First-principles data

Task: estimate the PET-OMat-S (machine-learned potential) result for Ta8Rh (I4/mmm).
Answer: compression modulus 199 GPa

Q: What does PBEsol give for Ti3Mo2C5 (C2/m)?
A: The compression modulus is 310 GPa.

Q: What does PBEsol give for CrIr3 (Pmmn)?
A: The compression modulus is 367 GPa.

Q: What does MACE-MPA-0 (machine-learned potential) give for MgCdSe2 (Cm)?
A: The compression modulus is 42 GPa.

Task: estimate the HSE06 result for Ta2WMn (Pmma).
Answer: compression modulus 254 GPa

Q: What does PET-OMat-S (machine-learned potential) give for CuAl2AsSe2 (F222)?
A: The compression modulus is 65 GPa.

Q: What does PET-OMAD-S (machine-learned potential) give for La5YBi2Te4 (C2)?
A: The compression modulus is 60 GPa.

Task: estimate the r2SCAN result for Zr4WGe3 (I4/mcm).
Answer: compression modulus 153 GPa

Task: estimate the PET-OMat-S (machine-learned potential) result for MnCr3Co4Ge4 (C2/m).
Answer: compression modulus 168 GPa

Q: What does MACE-MPA-0 (machine-learned potential) give for HfNbCoSi2 (C2/m)?
A: The compression modulus is 190 GPa.

Q: What does EAM (force field) give for FeCo4 (P-6m2)?
A: The compression modulus is 175 GPa.

Task: estimate the PBEsol result for IrRhZn4Si2 (P-6m2).
Answer: compression modulus 161 GPa

Task: estimate the r2SCAN result for CoNiAu2Sn8 (I4/mmm).
Answer: compression modulus 86 GPa

Task: estimate the SevenNet-l3i5+D3(BJ) (machine-learned potential) result for Rb2LiRhBr6 (P-3m1).
Answer: compression modulus 15 GPa

Task: estimate the SOGGA result for AgInTeSe (I212121).
Answer: compression modulus 50 GPa

Q: What does MACE-MPA-0 (machine-learned potential) give for BaNiSi (Cmce)?
A: The compression modulus is 58 GPa.